With derived from a search for surface states (r²SCAN), we obtain for Zn₂GeSiP₄ (I4̄, #82) (remark: may differ on a face or cut of like energy) a share of the crystal's semilocal gap that the face keeps of 62 %.

With r2SCAN meta-GGA, we obtain for the (001) face of Al₃Ta₂ (C2/m, #12) a work function of 4.57 eV.